Relaxed structures from a DFT study of these cases:
- MoO2Cl2 adsorbed on a full inhibitor layer of octylphosphonic acid (bound by OctPO3H2 + NH2* → PC8H18O3* + NH3; 4.3 per nm²) on amorphous Si3N4 with 4.3 NH2 and 4.3 NH per nm²
- the reaction N-H* + MoO2Cl2 → N-MoO2Cl* + HCl at a full inhibitor layer of octylphosphonic acid (bound by OctPO3H2 + NH2* → PC8H18O3* + NH3; 4.3 per nm²) on amorphous Si3N4 with 4.3 NH2 and 4.3 NH per nm²
- MoO2Cl2 adsorbed on a full inhibitor layer of octylphosphonic acid (bound by OctPO3H2 + NH2* → PC8H18O3* + NH3; 4.3 per nm²), less one molecule per cell, on amorphous Si3N4 with 4.3 NH2 and 4.3 NH per nm²
- the reaction [C8H17O3P]H* + MoO2Cl2 → [C8H17O3P]MoO2Cl* + HCl at a full inhibitor layer of octylphosphonic acid (bound by OctPO3H2 + NH2* → PC8H18O3* + NH3; 4.3 per nm²), less one molecule per cell, on amorphous Si3N4 with 4.3 NH2 and 4.3 NH per nm²
- the reaction N-H* + MoO2Cl2 → N-MoO2Cl* + HCl at a full inhibitor layer of octylphosphonic acid (bound by OctPO3H2 + NH2* → PC8H18O3* + NH3; 4.3 per nm²), less one molecule per cell, on amorphous Si3N4 with 4.3 NH2 and 4.3 NH per nm²

They can include metastable forms and reference structures, such as a clean host or a free molecule. Learned potentials proposed many of the starting structures, and made any amorphous part.

A slab (C40Cl2H108MoN41O17P5Si31), relaxed in r2SCAN+rVV10 with the first 39 atoms held:
245
Lattice="10.7284 0 0 0.5929 10.8538 0 0 0 35" pbc="T T F"
H 2.188 4.547 6
H 5.754 2.33 6.18
H 10.494 4.261 6.169
H 3.997 7.335 6.398
H 6.981 8.052 6.418
H 3.483 2.948 6.589
H 6.258 10.457 6.727
H 5.228 4.859 6.786
Si 1.007 4.577 6.898
H 1.956 8.568 7.009
H 10.335 1.802 7.178
N 3.734 6.919 7.282
Si 5.192 1.868 7.478
N 3.711 2.662 7.536
N 8.811 6.255 7.483
H 2.967 10.382 7.474
N 5.474 0.144 7.553
H 8.732 0.884 7.606
H 11.187 8.916 7.608
N 0.959 6.191 7.706
Si 7.428 7.49 7.714
N 8.138 0.096 7.828
Si 4.791 5.75 7.882
Si 2.231 7.385 7.867
N 10.335 8.554 8.019
N 1.193 3.546 8.275
Si 10.277 6.88 8.401
N 3.258 10.443 8.433
Si 10.619 2.415 8.501
N 6.178 6.616 8.522
Si 6.697 0.455 8.707
N 6.376 2.136 8.839
Si 2.889 3.427 8.774
Si 9.291 9.658 8.783
Si 8.696 4.95 8.914
N 7.897 8.588 8.904
N 9.094 3.269 8.985
N 3.942 4.813 9.137
N 2.371 7.853 9.543
Si 2.261 0.794 9.619
N 0.54 1.147 9.562
Si 3.487 9.254 9.622
N 9.794 5.965 9.794
Si 7.483 3.039 9.864
N 7.275 4.749 9.891
N 3.077 2.261 10
N 4.98 8.644 10.025
Si 6.637 8.919 10.035
Si 6.418 6.203 10.217
N 7.098 10.53 10.332
N 9.632 10.551 10.307
Si 3.94 5.066 10.833
N 3.39 10.534 10.809
Si 10.499 0.316 10.891
Si 1.975 7.029 11.071
N 7.02 7.599 11.107
N 2.293 5.316 11.226
N 5 6.286 11.209
N 7.751 2.527 11.526
Si 10.014 5.757 11.465
Si 8.409 10.349 11.499
Si 3.657 2.454 11.631
Si 4.711 7.927 11.631
N 0.928 9.712 11.597
N 4.655 3.791 11.675
N 0.389 7.062 11.723
N 10.514 4.137 11.852
N 4.747 1.241 12.143
N 3.018 7.965 12.118
Si 4.385 10.701 12.244
N 10.467 1.383 12.279
Si 9.422 2.79 12.318
Si 1.448 4.263 12.348
Si 10.611 8.57 12.316
N 8.962 8.868 12.329
N 8.733 6.068 12.548
Si 7.912 7.536 12.541
Si 6.426 1.738 12.589
N 2.192 2.71 12.567
H 4.778 4.151 12.636
N 5.233 9.258 12.631
Si 2.185 9.375 12.704
N 7.375 0.365 12.872
Si 1.274 1.401 13.226
H 8.442 5.387 13.243
N 2.905 10.824 13.265
H 5.33 9.106 13.635
O 1.515 5.057 13.813
N 0.888 8.688 13.841
H 7.937 10.763 13.774
O 9.124 3.133 13.873
O 7.096 7.626 13.949
O 6.149 2.47 14.036
O 4.076 5.193 14.006
H 1.103 7.797 14.281
H 0.656 9.383 14.623
O 0.838 1.656 14.793
P 2.808 5.15 14.77
O 7.57 4.606 14.946
O 3.852 1.881 14.983
H 2.891 7.462 15.176
P 5.351 1.808 15.279
P 8.748 3.636 15.322
H 3.155 3.099 15.423
H 10.092 5.615 15.375
O 5.84 0.393 15.461
P 6.906 7.911 15.5
H 7.243 5.344 15.559
O 5.676 8.874 15.552
H 8.44 9.761 15.587
H 5.92 9.894 15.564
H 3.03 0.771 15.677
O 2.667 3.952 15.758
C 2.553 6.61 15.776
O 11.266 10.363 15.87
P 0.893 0.643 16.04
H 0.254 4.213 15.971
C 10.015 4.717 15.999
H 1.494 6.738 16.021
H 9.213 8.238 16.041
O 2.373 0.148 16.138
C 8.299 8.832 16.145
O 8.507 2.494 16.216
O 6.691 6.63 16.222
H 5.41 3.893 16.335
C 5.627 2.877 16.683
H 4.428 6.308 16.78
H 6.679 2.829 16.955
C 3.395 6.55 17.049
H 1.05 2.653 17.209
H 3.726 8.673 17.198
C 9.617 5.066 17.443
C 0.62 1.68 17.472
H 8.6 5.476 17.466
H 8.21 0.296 17.615
H 10.273 1.818 17.6
H 3.687 2.472 17.551
H 10.544 7.013 17.574
C 8.007 9.153 17.623
H 3.033 5.731 17.678
H 6.966 9.482 17.719
C 3.39 7.852 17.838
C 4.729 2.529 17.873
H 9.588 4.14 18.027
H 0.861 5.683 18.055
C 10.559 6.056 18.115
H 9.949 9.935 18.143
H 2.369 8.101 18.156
H 8.09 8.231 18.209
C 8.898 10.237 18.213
H 4.992 1.539 18.267
H 2.341 0.855 18.475
H 4.8 4.576 18.506
C 1.321 1.156 18.728
H 5.307 7.442 18.689
C 4.846 3.585 18.97
C 4.307 7.723 19.045
H 0.826 0.25 19.094
H 6.999 3.48 19.202
H 4.758 9.817 19.306
H 1.781 3.142 19.39
H 3.978 3.519 19.633
C 10.202 6.308 19.574
H 9.141 6.585 19.648
H 10.935 8.328 19.649
H 3.968 6.886 19.672
C 8.522 10.509 19.665
H 7.471 10.827 19.715
H 8.724 1.653 19.835
C 1.387 2.213 19.825
C 6.1 3.506 19.831
C 4.421 8.966 19.914
H 10.311 5.373 20.139
H 0.382 2.452 20.192
H 6.337 5.607 20.208
H 1.383 7.126 20.151
C 11.05 7.397 20.22
H 8.578 9.569 20.233
H 9.855 0.381 20.254
H 3.432 9.241 20.303
C 8.808 0.689 20.353
H 6.093 2.564 20.398
H 3.262 1.493 20.569
H 6.384 8.522 20.664
C 6.178 4.689 20.789
C 2.285 1.785 20.978
C 5.384 8.733 21.069
H 5.204 4.817 21.282
H 1.88 0.876 21.444
H 8.227 4.393 21.378
H 5.819 10.787 21.549
H 2.813 3.79 21.561
H 5.08 7.825 21.604
C 10.688 7.651 21.676
H 0.538 9.719 21.715
C 8.489 0.86 21.832
H 9.61 7.85 21.752
C 7.254 4.57 21.854
H 7.486 1.289 21.95
C 2.496 2.855 22.042
H 9.583 2.693 22.119
H 7.617 6.666 22.12
C 5.477 9.88 22.062
H 1.796 8.617 22.24
H 10.869 6.741 22.261
C 0.719 8.812 22.303
H 9.04 10.723 22.3
H 4.476 10.11 22.446
H 10.492 1.244 22.494
H 1.545 3.079 22.541
H 7.054 3.687 22.476
C 9.502 1.707 22.59
H 4.475 2.195 22.552
C 7.345 5.805 22.74
H 7.418 9.328 22.85
C 3.539 2.44 23.072
H 6.349 6.031 23.141
C 6.415 9.562 23.218
H 9.324 5.369 23.515
O 3.549 7.171 23.51
H 3.216 1.511 23.559
H 4.194 4.401 23.654
H 6.075 8.679 23.768
C 11.042 9.047 23.751
H 9.966 9.226 23.83
C 8.335 5.654 23.885
H 6.499 10.391 23.925
C 9.152 1.868 24.062
C 3.83 3.487 24.139
H 8.182 2.356 24.18
H 0.825 9.909 24.185
H 8.448 6.583 24.448
H 0.536 8.173 24.37
H 9.094 0.896 24.558
H 9.892 2.473 24.591
H 8.011 4.877 24.583
H 5.805 2.762 24.659
H 2.899 3.758 24.651
Mo 3.648 7.519 25.149
C 4.856 2.994 25.151
Cl 3.535 9.742 25.483
H 4.511 2.08 25.641
H 5.056 3.732 25.929
O 2.337 6.774 25.88
Cl 5.542 6.663 26.005

A slab (C40Cl2H108MoN41O17P5Si31), relaxed in r2SCAN+rVV10 with the first 39 atoms held:
245
Lattice="10.7284 0 0 0.5929 10.8538 0 0 0 35" pbc="T T F"
H 2.188 4.547 6
H 5.754 2.33 6.18
H 10.494 4.261 6.169
H 3.997 7.335 6.398
H 6.981 8.052 6.418
H 3.483 2.948 6.589
H 6.258 10.457 6.727
H 5.228 4.859 6.786
Si 1.007 4.577 6.898
H 1.956 8.568 7.009
H 10.335 1.802 7.178
N 3.734 6.919 7.282
Si 5.192 1.868 7.478
N 3.711 2.662 7.536
N 8.811 6.255 7.483
H 2.967 10.382 7.474
N 5.474 0.144 7.553
H 8.732 0.884 7.606
H 11.187 8.916 7.608
N 0.959 6.191 7.706
Si 7.428 7.49 7.714
N 8.138 0.096 7.828
Si 4.791 5.75 7.882
Si 2.231 7.385 7.867
N 10.335 8.554 8.019
N 1.193 3.546 8.275
Si 10.277 6.88 8.401
N 3.258 10.443 8.433
Si 10.619 2.415 8.501
N 6.178 6.616 8.522
Si 6.697 0.455 8.707
N 6.376 2.136 8.839
Si 2.889 3.427 8.774
Si 9.291 9.658 8.783
Si 8.696 4.95 8.914
N 7.897 8.588 8.904
N 9.094 3.269 8.985
N 3.942 4.813 9.137
N 2.371 7.853 9.543
Si 2.261 0.794 9.618
N 0.541 1.147 9.56
Si 3.486 9.255 9.622
N 9.795 5.965 9.794
Si 7.481 3.039 9.865
N 7.275 4.749 9.891
N 3.078 2.26 10
N 4.98 8.647 10.024
Si 6.636 8.921 10.034
Si 6.418 6.204 10.216
N 7.099 10.532 10.332
N 9.632 10.552 10.306
Si 3.941 5.066 10.832
N 3.39 10.535 10.81
Si 10.5 0.316 10.89
Si 1.978 7.029 11.072
N 7.016 7.602 11.107
N 2.295 5.317 11.228
N 5 6.286 11.209
N 7.749 2.527 11.526
Si 10.017 5.757 11.464
Si 8.41 10.349 11.499
Si 3.658 2.454 11.63
Si 4.715 7.928 11.632
N 0.929 9.714 11.597
N 4.657 3.79 11.674
N 0.392 7.061 11.725
N 10.517 4.139 11.855
N 4.746 1.241 12.144
N 3.021 7.965 12.118
Si 4.384 10.702 12.247
N 10.466 1.384 12.275
Si 9.422 2.791 12.313
Si 10.614 8.57 12.317
N 8.965 8.869 12.327
Si 1.452 4.264 12.351
N 8.732 6.068 12.542
Si 7.914 7.537 12.537
Si 6.424 1.737 12.593
N 2.195 2.71 12.566
H 4.778 4.151 12.636
N 5.234 9.26 12.631
Si 2.187 9.376 12.704
N 7.373 0.363 12.874
Si 1.275 1.401 13.223
H 8.437 5.389 13.238
N 2.906 10.824 13.269
H 5.342 9.112 13.635
O 1.528 5.056 13.817
N 0.89 8.692 13.843
H 7.96 10.772 13.781
O 9.115 3.134 13.866
O 7.097 7.631 13.943
O 6.144 2.463 14.043
O 4.09 5.173 14.013
H 1.105 7.803 14.287
H 0.654 9.391 14.621
O 0.832 1.663 14.784
P 2.821 5.142 14.775
O 7.549 4.619 14.91
O 3.854 1.864 15.003
H 2.919 7.452 15.166
P 5.354 1.812 15.298
P 8.727 3.657 15.303
H 10.07 5.638 15.33
H 3.154 3.091 15.436
O 5.866 0.408 15.504
H 7.204 5.35 15.524
P 6.903 7.904 15.494
O 5.703 8.901 15.552
H 5.962 9.925 15.574
H 3.012 0.781 15.714
H 8.485 9.714 15.652
O 2.668 3.946 15.765
C 2.578 6.608 15.775
H 10.957 4.242 15.94
O 11.246 10.376 15.862
P 0.865 0.662 16.041
C 9.991 4.748 15.965
H 1.519 6.745 16.016
H 9.221 8.148 16.022
O 2.344 0.174 16.179
O 8.484 2.524 16.21
O 6.646 6.619 16.196
C 8.325 8.762 16.165
H 5.389 3.918 16.311
C 5.622 2.913 16.68
H 4.449 6.318 16.796
H 6.676 2.884 16.94
H 0.982 2.696 17.144
C 3.415 6.563 17.055
H 3.736 8.688 17.16
C 0.55 1.733 17.435
C 9.605 5.11 17.41
H 8.611 5.572 17.435
H 10.199 1.874 17.523
H 3.697 2.539 17.603
H 10.626 7.012 17.597
H 3.047 5.754 17.694
C 8.05 9.007 17.659
H 8.438 0.059 17.799
C 3.397 7.882 17.816
H 7.043 9.427 17.769
C 4.749 2.588 17.894
H 9.528 4.182 17.986
H 0.89 5.607 17.963
C 10.613 6.029 18.088
H 2.368 8.134 18.106
H 8.037 8.043 18.18
H 5.012 1.6 18.296
H 10.051 9.563 18.263
C 9.03 9.956 18.335
H 2.242 0.979 18.538
H 4.86 4.642 18.498
C 1.211 1.28 18.737
H 5.305 7.552 18.738
C 4.917 3.657 18.974
C 4.285 7.814 19.05
H 0.705 0.397 19.138
H 7.076 3.513 19.115
H 4.718 9.915 19.241
H 1.59 3.32 19.267
C 10.347 6.21 19.577
H 4.074 3.609 19.672
H 9.349 6.641 19.733
H 3.951 6.991 19.698
C 1.22 2.41 19.762
C 6.207 3.578 19.781
C 8.637 10.17 19.793
H 7.601 10.535 19.829
H 0.653 8.085 19.861
C 4.315 9.102 19.86
H 8.972 1.242 20.006
H 1.666 6.663 20.018
H 0.197 2.638 20.09
H 10.329 5.22 20.051
H 6.551 5.68 20.095
H 3.288 9.398 20.114
C 0.675 7.065 20.266
H 8.632 9.203 20.316
H 6.207 2.654 20.377
C 8.934 0.289 20.551
H 3.096 1.81 20.592
H 10.555 10.76 20.577
C 6.355 4.786 20.701
H 6.156 8.673 20.895
C 2.109 2.118 20.96
C 5.128 8.972 21.141
H 5.395 4.974 21.202
H 2.442 4.219 21.288
H 8.398 4.42 21.279
H 5.061 0.186 21.414
H 1.72 1.26 21.521
H 4.716 8.153 21.744
C 7.435 4.634 21.76
C 0.528 7.106 21.78
C 2.278 3.314 21.891
C 8.462 0.535 21.976
H 7.427 0.9 21.959
H 7.938 6.704 22.049
C 5.153 10.243 21.978
H 10.313 7.596 22.053
H 1.778 8.833 22.126
H 4.125 10.587 22.139
H 9.36 2.474 22.208
H 0.457 6.078 22.155
H 2.621 7.297 22.182
H 4.356 2.952 22.294
H 1.347 3.489 22.447
H 7.207 3.757 22.38
C 1.692 7.798 22.478
H 9.029 10.434 22.518
C 9.325 1.523 22.75
C 7.579 5.861 22.653
H 10.356 1.152 22.782
C 3.44 3.159 22.863
H 6.588 6.158 23.02
H 3.869 5.248 23.105
H 6.856 9.675 23.197
C 5.836 10.048 23.323
H 3.277 2.273 23.492
H 9.491 5.278 23.5
C 3.663 4.38 23.744
C 8.511 5.629 23.835
H 5.301 0.126 23.892
H 5.292 9.319 23.93
O 1.634 0.138 23.951
C 1.56 7.778 23.994
H 7.775 2.117 24.143
C 8.807 1.755 24.163
H 5.735 3.965 24.215
H 2.736 4.614 24.279
H 0.692 8.356 24.324
H 8.665 6.54 24.415
H 1.433 6.756 24.361
H 8.103 4.868 24.506
H 2.448 8.192 24.479
H 8.814 0.827 24.742
H 9.403 2.495 24.701
C 4.801 4.19 24.736
H 4.967 5.082 25.343
H 4.594 3.357 25.414
Mo 1.536 0.389 25.608
Cl 1.409 2.594 26.035
O 0.731 10.487 26.14
Cl 3.912 10.332 26.632

A slab (C40Cl2H108MoN41O17P5Si31), relaxed in r2SCAN+rVV10 with the first 39 atoms held:
245
Lattice="10.7284 0 0 0.5929 10.8538 0 0 0 35" pbc="T T F"
H 2.188 4.547 6
H 5.754 2.33 6.18
H 10.494 4.261 6.169
H 3.997 7.335 6.398
H 6.981 8.052 6.418
H 3.483 2.948 6.589
H 6.258 10.457 6.727
H 5.228 4.859 6.786
Si 1.007 4.577 6.898
H 1.956 8.568 7.009
H 10.335 1.802 7.178
N 3.734 6.919 7.282
Si 5.192 1.868 7.478
N 3.711 2.662 7.536
N 8.811 6.255 7.483
H 2.967 10.382 7.474
N 5.474 0.144 7.553
H 8.732 0.884 7.606
H 11.187 8.916 7.608
N 0.959 6.191 7.706
Si 7.428 7.49 7.714
N 8.138 0.096 7.828
Si 4.791 5.75 7.882
Si 2.231 7.385 7.867
N 10.335 8.554 8.019
N 1.193 3.546 8.275
Si 10.277 6.88 8.401
N 3.258 10.443 8.433
Si 10.619 2.415 8.501
N 6.178 6.616 8.522
Si 6.697 0.455 8.707
N 6.376 2.136 8.839
Si 2.889 3.427 8.774
Si 9.291 9.658 8.783
Si 8.696 4.95 8.914
N 7.897 8.588 8.904
N 9.094 3.269 8.985
N 3.942 4.813 9.137
N 2.371 7.853 9.543
Si 2.26 0.794 9.618
N 0.539 1.146 9.561
Si 3.486 9.255 9.623
N 9.797 5.963 9.794
Si 7.482 3.039 9.863
N 7.274 4.749 9.889
N 3.079 2.26 9.998
N 4.98 8.645 10.023
Si 6.636 8.92 10.034
Si 6.418 6.203 10.216
N 7.099 10.531 10.332
N 9.632 10.549 10.308
Si 3.941 5.066 10.833
N 3.391 10.536 10.81
Si 10.499 0.314 10.892
Si 1.977 7.029 11.073
N 7.02 7.599 11.102
N 2.295 5.317 11.231
N 5 6.287 11.209
N 7.752 2.527 11.522
Si 10.018 5.755 11.465
Si 8.409 10.349 11.501
Si 3.659 2.453 11.628
Si 4.713 7.928 11.631
N 0.928 9.712 11.601
N 4.657 3.79 11.673
N 0.391 7.062 11.726
N 10.519 4.138 11.859
N 4.748 1.241 12.141
N 3.021 7.966 12.119
Si 4.385 10.702 12.246
N 10.466 1.383 12.276
Si 9.422 2.79 12.315
Si 10.612 8.569 12.322
N 8.961 8.868 12.333
Si 1.454 4.262 12.355
N 8.734 6.067 12.542
Si 7.912 7.534 12.535
Si 6.426 1.742 12.588
N 2.195 2.706 12.563
H 4.777 4.147 12.637
N 5.236 9.26 12.627
Si 2.186 9.373 12.709
N 7.374 0.368 12.873
Si 1.275 1.399 13.222
H 8.436 5.388 13.237
N 2.907 10.821 13.271
H 5.344 9.113 13.631
O 1.535 5.046 13.826
N 0.891 8.687 13.845
H 7.942 10.774 13.779
O 9.104 3.131 13.866
O 7.078 7.611 13.932
O 6.146 2.485 14.031
O 4.096 5.139 14.032
H 1.107 7.797 14.288
H 0.663 9.387 14.628
O 0.834 1.662 14.783
P 2.824 5.122 14.791
O 7.551 4.628 14.919
O 3.863 1.869 14.987
H 2.923 7.432 15.151
P 5.364 1.826 15.284
P 8.719 3.65 15.306
H 10.086 5.608 15.342
O 5.88 0.42 15.476
H 3.147 3.08 15.455
H 7.209 5.353 15.538
P 6.906 7.91 15.481
O 5.704 8.908 15.532
H 8.474 9.726 15.554
H 5.964 9.929 15.557
H 3.024 0.801 15.701
O 2.659 3.931 15.787
C 2.587 6.597 15.777
H 0.233 4.2 15.937
O 11.275 10.365 15.863
P 0.877 0.665 16.043
C 10.001 4.716 15.972
H 1.528 6.734 16.017
H 9.228 8.19 15.993
C 8.325 8.797 16.11
O 2.363 0.203 16.192
O 8.452 2.517 16.205
O 6.663 6.639 16.211
H 5.133 3.852 16.454
C 5.586 2.888 16.709
H 4.461 6.343 16.811
H 6.641 3.039 16.908
C 3.424 6.588 17.058
H 3.732 8.716 17.096
H 1.002 2.688 17.163
C 0.53 1.735 17.426
C 9.623 5.081 17.417
H 8.618 5.519 17.444
H 8.036 0.323 17.457
H 10.178 1.9 17.463
H 10.603 6.999 17.503
H 3.962 1.767 17.636
C 8.042 9.117 17.592
H 3.059 5.797 17.721
H 6.973 9.324 17.718
C 3.385 7.931 17.773
C 4.903 2.246 17.925
H 9.574 4.162 18.009
H 0.887 5.653 18.009
H 2.349 8.186 18.034
C 10.597 6.055 18.067
H 9.883 10.129 18.091
C 8.805 10.321 18.12
H 8.249 8.227 18.197
H 5.551 1.445 18.297
H 2.139 0.942 18.633
H 3.817 3.921 18.722
H 5.274 7.644 18.749
C 1.103 1.268 18.762
H 6.049 4.834 18.827
C 4.607 3.234 19.049
C 4.247 7.916 19.027
H 0.556 0.395 19.134
H 4.625 10.037 19.144
H 8.307 1.886 19.41
H 1.626 3.252 19.369
H 10.882 8.403 19.427
C 10.247 6.358 19.518
C 8.359 10.662 19.534
H 7.269 10.805 19.543
H 6.68 3.408 19.636
C 5.793 4.051 19.552
H 9.173 6.577 19.589
H 3.897 7.12 19.699
C 1.067 2.402 19.782
C 4.254 9.231 19.793
H 4.189 2.669 19.891
H 10.767 2.754 19.921
C 8.438 1.046 20.104
H 10.413 5.463 20.132
H 1.373 7.322 20.08
C 11.025 7.537 20.089
H 3.223 9.503 20.057
H 9.517 0.871 20.162
H 8.551 9.809 20.201
H 6.696 6.459 20.765
H 6.146 8.982 20.792
H 2.64 1.526 20.94
C 5.5 4.677 20.912
H 4.557 5.238 20.86
C 1.673 2.011 21.119
C 5.095 9.149 21.061
H 10.843 10.025 21.23
H 4.706 0.411 21.411
H 6.882 1.757 21.415
H 7.561 5.069 21.392
C 6.598 5.592 21.432
C 7.924 1.416 21.486
H 9.485 7.947 21.519
C 10.581 7.915 21.495
H 1.048 1.247 21.603
H 8.836 3.364 21.554
H 2.505 3.94 21.567
H 5.326 3.871 21.64
H 4.782 8.265 21.629
H 1.483 9.237 21.987
C 11.116 9.26 21.966
C 4.987 10.369 21.964
H 7.903 0.516 22.11
C 1.879 3.187 22.064
C 8.762 2.474 22.189
H 10.875 7.131 22.205
H 3.934 10.526 22.227
H 9.786 2.098 22.3
H 0.918 3.676 22.268
H 7.6 7.835 22.756
C 6.351 6.074 22.856
H 5.404 6.623 22.888
H 6.879 10.139 22.997
H 3.479 2.255 23.153
C 5.817 10.238 23.232
O 2.932 7.579 23.311
H 9.473 9.692 23.308
C 10.566 9.655 23.329
C 2.533 2.769 23.373
H 8.431 6.406 23.367
C 7.481 6.947 23.38
H 7.172 3.198 23.467
H 6.218 5.207 23.513
C 8.204 2.848 23.554
H 10.928 10.634 23.652
H 3.463 4.648 23.838
H 5.535 9.342 23.795
H 5.105 0.247 23.892
H 1.897 2.027 23.873
H 8.786 3.638 24.033
H 10.835 8.924 24.097
H 8.199 1.981 24.221
C 2.805 3.921 24.332
H 7.301 7.284 24.403
H 1.866 4.447 24.542
Mo 2.914 7.891 24.961
Cl 2.821 10.108 25.328
H 4.407 2.975 25.446
C 3.438 3.446 25.633
O 1.542 7.152 25.582
Cl 4.734 6.997 25.928
H 2.802 2.706 26.125
H 3.597 4.265 26.336

A slab (C40H108N41O15P5Si31), relaxed in r2SCAN+rVV10 with the first 39 atoms held:
240
Lattice="10.7284 0 0 0.5929 10.8538 0 0 0 32.5" pbc="T T F"
H 2.188 4.547 6
H 5.754 2.33 6.18
H 10.494 4.261 6.169
H 3.997 7.335 6.398
H 6.981 8.052 6.418
H 3.483 2.948 6.589
H 6.258 10.457 6.727
H 5.228 4.859 6.786
Si 1.007 4.577 6.898
H 1.956 8.568 7.009
H 10.335 1.802 7.179
N 3.734 6.919 7.282
Si 5.192 1.868 7.478
N 3.711 2.662 7.536
N 8.811 6.255 7.483
H 2.967 10.382 7.474
N 5.474 0.144 7.553
H 8.732 0.884 7.606
H 11.187 8.916 7.608
N 0.959 6.191 7.706
Si 7.428 7.49 7.714
N 8.138 0.096 7.828
Si 4.791 5.75 7.882
Si 2.231 7.385 7.867
N 10.335 8.554 8.019
N 1.193 3.546 8.275
Si 10.277 6.88 8.401
N 3.258 10.443 8.433
Si 10.619 2.415 8.501
N 6.178 6.616 8.522
Si 6.697 0.455 8.707
N 6.376 2.136 8.839
Si 2.889 3.427 8.774
Si 9.291 9.658 8.783
Si 8.696 4.95 8.914
N 7.897 8.588 8.904
N 9.094 3.269 8.985
N 3.942 4.813 9.137
N 2.371 7.853 9.543
Si 2.261 0.794 9.618
N 0.54 1.146 9.561
Si 3.486 9.255 9.622
N 9.796 5.964 9.794
Si 7.482 3.039 9.865
N 7.275 4.749 9.891
N 3.077 2.261 10.001
N 4.98 8.645 10.025
Si 6.637 8.919 10.034
Si 6.419 6.203 10.216
N 7.1 10.53 10.333
N 9.633 10.55 10.307
Si 3.941 5.066 10.833
N 3.39 10.535 10.809
Si 10.499 0.316 10.891
Si 1.977 7.028 11.071
N 7.021 7.599 11.104
N 2.295 5.317 11.23
N 5.001 6.286 11.21
N 7.75 2.528 11.529
Si 10.017 5.756 11.464
Si 8.41 10.348 11.5
Si 3.657 2.454 11.63
Si 4.711 7.927 11.631
N 0.928 9.714 11.601
N 4.656 3.79 11.674
N 0.391 7.061 11.723
N 10.517 4.138 11.858
N 4.746 1.24 12.142
N 3.019 7.964 12.119
Si 4.384 10.7 12.244
N 10.466 1.385 12.278
Si 9.422 2.792 12.321
Si 10.613 8.569 12.319
N 8.963 8.868 12.331
Si 1.452 4.265 12.354
N 8.735 6.068 12.545
Si 7.914 7.535 12.536
Si 6.424 1.737 12.591
N 2.194 2.71 12.57
H 4.779 4.149 12.636
N 5.234 9.258 12.629
Si 2.185 9.372 12.707
N 7.375 0.365 12.873
Si 1.274 1.399 13.224
H 8.438 5.387 13.239
N 2.906 10.821 13.268
H 5.335 9.109 13.634
O 1.528 5.062 13.819
N 0.89 8.682 13.843
H 7.95 10.769 13.778
O 9.121 3.137 13.876
O 7.093 7.623 13.94
O 6.14 2.465 14.039
O 4.089 5.168 14.015
H 1.106 7.789 14.279
H 0.656 9.378 14.627
O 0.83 1.653 14.787
P 2.821 5.14 14.779
O 7.555 4.616 14.929
O 3.845 1.86 14.987
H 2.933 7.448 15.183
P 5.344 1.805 15.283
P 8.732 3.651 15.318
H 3.143 3.086 15.429
H 10.075 5.632 15.368
O 5.852 0.397 15.478
H 7.22 5.353 15.541
P 6.906 7.909 15.49
O 5.693 8.891 15.543
H 8.449 9.753 15.632
H 5.945 9.916 15.56
H 3.01 0.769 15.702
O 2.661 3.94 15.763
C 2.592 6.602 15.788
O 11.249 10.357 15.856
P 0.867 0.645 16.037
H 0.237 4.23 15.957
C 9.999 4.735 15.993
H 1.536 6.744 16.038
H 9.224 8.207 16.005
C 8.314 8.799 16.148
O 2.347 0.16 16.171
O 8.484 2.515 16.218
O 6.672 6.629 16.208
H 5.387 3.898 16.326
C 5.61 2.885 16.679
H 4.467 6.277 16.794
H 6.664 2.843 16.944
C 3.439 6.54 17.062
H 0.967 2.671 17.162
H 3.824 8.654 17.17
C 0.546 1.699 17.442
C 9.623 5.088 17.445
H 10.194 1.826 17.536
H 8.618 5.526 17.48
H 3.673 2.539 17.584
H 10.606 7.007 17.57
C 8.036 9.042 17.642
H 3.063 5.738 17.704
H 8.289 0.161 17.78
C 3.451 7.859 17.822
H 7.006 9.399 17.76
C 4.725 2.542 17.879
H 9.576 4.16 18.024
H 0.899 5.64 17.992
C 10.613 6.043 18.1
H 2.427 8.144 18.098
H 4.954 1.531 18.243
H 8.087 8.084 18.171
H 10.004 9.735 18.202
C 8.96 10.054 18.304
H 2.252 0.952 18.529
H 4.897 4.567 18.562
C 1.217 1.236 18.735
H 5.332 7.465 18.777
C 4.929 3.562 18.998
H 0.726 0.339 19.124
H 7.079 3.316 19.094
C 4.318 7.768 19.07
H 1.585 3.267 19.29
H 4.845 9.849 19.264
C 10.339 6.293 19.579
H 0.473 8.264 19.643
H 4.092 3.509 19.703
H 9.305 6.636 19.712
H 3.943 6.963 19.72
C 1.212 2.352 19.772
C 6.226 3.404 19.78
C 8.592 10.217 19.774
H 7.547 10.55 19.847
C 4.382 9.06 19.873
H 1.603 6.975 20.007
H 8.85 1.318 20.074
H 0.187 2.576 20.092
H 10.421 5.345 20.128
H 6.632 5.485 20.131
H 3.362 9.406 20.087
C 0.573 7.311 20.181
H 8.628 9.233 20.264
H 6.195 2.465 20.351
C 8.887 0.328 20.546
H 10.522 10.846 20.477
H 3.08 1.744 20.62
C 6.457 4.577 20.724
C 2.09 2.055 20.978
H 6.176 8.585 20.973
H 8.519 4.115 21.13
C 5.145 8.901 21.182
H 2.437 4.15 21.298
H 5.539 4.768 21.298
H 5.088 0.109 21.493
H 1.692 1.198 21.534
C 7.609 4.369 21.692
C 11.106 7.554 21.67
H 1.253 9.518 21.691
H 4.695 8.083 21.76
C 2.249 3.254 21.906
H 8.213 6.413 21.937
H 10.079 7.891 21.86
C 8.504 0.442 22.015
C 5.164 10.162 22.037
H 7.49 0.854 22.097
H 2.379 8.229 22.062
H 0.491 6.606 22.211
C 1.354 8.574 22.242
H 4.135 10.512 22.181
H 7.396 3.497 22.325
H 9.568 2.276 22.378
H 4.313 2.879 22.352
H 1.308 3.443 22.437
H 9.047 10.288 22.45
C 7.883 5.582 22.572
H 10.46 0.831 22.813
C 9.464 1.288 22.84
C 3.39 3.101 22.904
H 6.946 5.911 23.037
H 3.725 5.211 23.103
H 9.852 4.936 23.209
H 6.838 9.556 23.277
C 5.823 9.944 23.393
H 3.21 2.231 23.549
C 8.921 5.304 23.65
C 1.148 8.823 23.729
C 3.608 4.341 23.762
H 10.868 9.197 23.928
H 5.294 0.018 23.966
H 5.258 9.22 23.988
H 5.73 4.047 24.086
H 1.857 9.557 24.119
H 9.16 6.2 24.226
C 9.01 1.443 24.285
H 8.031 1.927 24.336
H 8.565 4.54 24.345
H 1.276 7.9 24.299
H 2.711 4.532 24.361
C 4.825 4.221 24.673
H 8.918 0.468 24.772
H 9.711 2.043 24.868
H 4.981 5.127 25.263
H 4.715 3.381 25.365
